DFT results

CaNiTa2N4 (space group #63) by r2SCAN meta-GGA -> nearest neighbours (Ni–N) 1.92 Å, nearest neighbours (Ta–N) 2.09 Å, nearest neighbours (Ca–N) 2.32 Å
Na2SnHBr5 (space group #36) by r2SCAN+rVV10 -> nearest neighbours (H–Br) 1.45 Å, nearest neighbours (Sn–Br) 2.75 Å, nearest neighbours (Na–Br) 2.93 Å
Co3NiSb12 (space group #148) by r2SCAN meta-GGA -> nearest neighbours (Co–Sb) 2.52 Å, nearest neighbours (Ni–Sb) 2.57 Å
Hf2Co3Zn (space group #166) by r2SCAN meta-GGA -> nearest neighbours (Co–Co) 2.44 Å, nearest neighbours (Co–Zn) 2.51 Å, nearest neighbours (Hf–Co) 2.85 Å
KRhUS3 (space group Cmcm) by r2SCAN meta-GGA -> nearest neighbours (Rh–S) 2.32 Å, nearest neighbours (U–S) 2.69 Å, nearest neighbours (K–S) 3.22 Å
ScPd14Ga (space group P4/mmm) by r2SCAN meta-GGA -> nearest neighbours (Pd–Ga) 2.74 Å, nearest neighbours (Pd–Pd) 2.75 Å, nearest neighbours (Sc–Pd) 2.76 Å
CuMnPtO6 (space group P-31c) by r2SCAN meta-GGA -> nearest neighbours (Mn–O) 1.88 Å, nearest neighbours (Pt–O) 1.97 Å, nearest neighbours (Cu–O) 2.02 Å
YSbTe (space group #62) by r2SCAN+rVV10 -> nearest neighbours (Sb–Sb) 2.88 Å, nearest neighbours (Y–Sb) 3.16 Å, nearest neighbours (Y–Te) 3.16 Å
NiInIO6 (space group #102) by r2SCAN meta-GGA -> nearest neighbours (I–O) 1.89 Å, nearest neighbours (Ni–O) 2.06 Å, nearest neighbours (In–O) 2.12 Å
BaPt2InSn (space group P4/nmm) by r2SCAN meta-GGA -> nearest neighbours (Pt–In) 2.72 Å, nearest neighbours (Pt–Sn) 2.72 Å, nearest neighbours (Ba–Pt) 3.48 Å
Ti2WCo (space group #123) by r2SCAN meta-GGA -> nearest neighbours (Ti–Co) 2.63 Å, nearest neighbours (Ti–W) 2.71 Å
Sc2HfAs3 (space group #139) by r2SCAN meta-GGA -> nearest neighbours (Hf–As) 2.70 Å, nearest neighbours (Sc–As) 2.72 Å
Na2PdF5 (space group #12) by r2SCAN meta-GGA -> nearest neighbours (Pd–F) 1.94 Å, nearest neighbours (Na–F) 2.22 Å
NiGeO3 (space group #51) by r2SCAN+U -> nearest neighbours (Ge–O) 1.73 Å, nearest neighbours (Ni–O) 1.98 Å
ordered LaMg0.5Zn2.5 (space group #63) by r2SCAN meta-GGA -> nearest neighbours (Zn–Zn) 2.56 Å, nearest neighbours (Mg–Zn) 2.70 Å, nearest neighbours (La–Zn) 3.17 Å
Sr2Ni4ZnGe3 (space group #115) by r2SCAN meta-GGA -> nearest neighbours (Ni–Ge) 2.40 Å, nearest neighbours (Ni–Zn) 2.44 Å, nearest neighbours (Sr–Ni) 3.20 Å
MgAg7Ga2Sn2 (space group #65) by r2SCAN meta-GGA -> nearest neighbours (Ag–Ga) 2.79 Å, nearest neighbours (Ag–Ag) 2.81 Å, nearest neighbours (Ag–Sn) 2.85 Å, nearest neighbours (Mg–Ag) 2.92 Å
Cs2CdSnTe4 (space group #121) by r2SCAN+rVV10 -> nearest neighbours (Sn–Te) 2.78 Å, nearest neighbours (Cd–Te) 2.89 Å, nearest neighbours (Cs–Cs) 3.75 Å
Fe3O4F2 (space group C2/m) by r2SCAN+U -> nearest neighbours (Fe–O) 1.85 Å, nearest neighbours (Fe–F) 1.99 Å
UV2Se6 (space group C2/m) by r2SCAN+rVV10 -> nearest neighbours (V–Se) 2.39 Å, nearest neighbours (U–Se) 2.72 Å
La2PdAu3Si4 (space group P-4m2) by r2SCAN meta-GGA -> nearest neighbours (Au–Si) 2.52 Å, nearest neighbours (Pd–Si) 2.54 Å, nearest neighbours (La–Si) 3.34 Å
TlLa2NpO8 (space group #10) by r2SCAN meta-GGA -> nearest neighbours (Tl–O) 1.99 Å, nearest neighbours (Np–O) 2.01 Å, nearest neighbours (La–O) 2.44 Å
Zr4RhPd (space group #123) by r2SCAN meta-GGA -> nearest neighbours (Zr–Rh) 2.85 Å, nearest neighbours (Zr–Pd) 2.90 Å
Ba(NH3)(BH4)2 (space group #62) by r2SCAN meta-GGA -> nearest neighbours (N–H) 1.01 Å, nearest neighbours (B–H) 1.22 Å, nearest neighbours (Ba–H) 2.76 Å
K2UTiN4 (space group #10) by r2SCAN meta-GGA -> nearest neighbours (Ti–N) 2.06 Å, nearest neighbours (U–N) 2.09 Å, nearest neighbours (K–N) 2.83 Å
La18Co28In3 (space group #139) by r2SCAN meta-GGA -> nearest neighbours (Co–Co) 2.38 Å, nearest neighbours (La–Co) 2.95 Å, nearest neighbours (In–In) 3.17 Å
Zr3MnN (space group #63) by r2SCAN meta-GGA -> nearest neighbours (Zr–N) 2.27 Å, nearest neighbours (Zr–Mn) 2.84 Å
K2Sc2ZrSe6 (space group #12) by r2SCAN+rVV10 -> nearest neighbours (Zr–Se) 2.70 Å, nearest neighbours (Sc–Se) 2.71 Å, nearest neighbours (K–Se) 3.24 Å
CuAg2Au2Zn (space group #26) by r2SCAN meta-GGA -> nearest neighbours (Au–Zn) 2.59 Å, nearest neighbours (Cu–Au) 2.68 Å, nearest neighbours (Cu–Ag) 2.76 Å, nearest neighbours (Ag–Ag) 2.83 Å
ordered Na0.375Li0.625Cl (space group #166) by r2SCAN meta-GGA -> nearest neighbours (Li–Cl) 2.58 Å, nearest neighbours (Na–Cl) 2.73 Å
Sr2PdPt3Sn4 (space group #115) by r2SCAN meta-GGA -> nearest neighbours (Pt–Sn) 2.66 Å, nearest neighbours (Pd–Sn) 2.67 Å, nearest neighbours (Sr–Pd) 3.50 Å
Hf4InGe7 (space group #119) by r2SCAN meta-GGA -> nearest neighbours (Ge–Ge) 2.64 Å, nearest neighbours (In–Ge) 2.70 Å, nearest neighbours (Hf–Ge) 2.75 Å